compound  space group  case  method  remark  result
wolframite-type GaTaO4  P2/c  -2.4% biaxial strain in the (001) plane  DFT (PBEsol)  -  total energy per atom referenced to zero strain 14.72 meV atom⁻¹; mean in-plane stress σ$_∥$ (positive = tensile) -9.578 GPa
Hf$_3$Ni$_2$IrCu$_3$Al$_3$  Imm2, orthorhombic  -  hybrid DFT (HSE06)  -  formation energy from the elements -0.6 eV/atom
GeSi$_8$C  R3m, rhombohedral  -  r2SCAN+rVV10  -  density of states within about 0.2 eV of the Fermi energy 0.048 states/eV per atom
TaNb$_3$AsBi$_3$  Pmm2, orthorhombic  +2.4% strain along the [010] axis, no transverse cell relaxation  DFT (PBEsol)  -  density of states within about 0.2 eV of the Fermi energy 0.303 states/eV per atom; total energy per atom referenced to zero strain 7.137 meV atom⁻¹; σ$_{uniaxial}$ (tensile > 0) 4.321 GPa
Al$_3$N$_2$P  Imm2, orthorhombic  -  WC  doubtful: it includes the strain energy of another functional's geometry  formation energy from the elements -1.0 eV/atom
LaInTe2  Amm2  -  DFT (PBEsol)  -  volume per atom 30 Å³/atom
Rb$_4$H$_4$TeS$_3$  Cm, monoclinic  -  hybrid DFT (HSE06)  -  theoretical smallest valence-to-conduction band gap at the same k-point 2.252 eV
Ca6Si2SO  C2/m  -  hybrid DFT (HSE06)  -  formation energy from the elements -1.2 eV/atom
Li2GeSSe2  Cmc21  -  hybrid DFT (HSE06)  -  volume per atom 23 Å³/atom
CoMoCu  P4/nmm, tetragonal  lattice parameters set to TiMoCu values  PET-OMat-S (machine-learned potential)  without LO-TO splitting  highest-frequency Γ mode without LO–TO splitting 185 1/cm
Mg$_2$CdZn$_2$O$_5$  I-4m2, tetragonal  -  hybrid DFT (HSE06)  without LO-TO splitting  highest-frequency Γ mode without LO–TO splitting 642 1/cm
VNi6Bi  P4/mmm  -1% biaxial strain in the (001) plane  hybrid DFT (HSE06)  -  theoretical band gap 0.0 eV